DFT results

r2SCAN predicts that interstitial-type B defect near the boundary of non-crystalline Al2O3 on non-crystalline InGaZn4O7 (d = 1.2 Å from interface 1 into a-InGaZn4O7, bonding: 3 O (q = +3), 3 O (q = +1)) (remark: one site in one model; shallow levels aren't counted; its depth differs with its charge) has a charge state stable throughout the band gap of amorphous InGaZn4O7 of 3 e.
HISS predicts that hafnium on the zinc site near the interface of a-HfO2 on a-InGaZn4O7 (z = 2.1 Å into a-InGaZn4O7 (z = 0 at interface 1), bonding neighbors: 4 O) (remark: one site in one model; shallow levels aren't counted) has a charge state stable throughout the band gap of amorphous InGaZn4O7 of 2 e.